Simulation summary

Within r2SCAN, VW4 in R-3m is found to have an electrical resistivity at 300 K of 4.5 micro-ohm cm. Within PBEsol, ordered Ge0.5Si0.5HfSb in No. 115 (on the lattice of GeNb2SiSb2) is found to have an electrical resistivity at 300 K of 14.4 micro-ohm cm.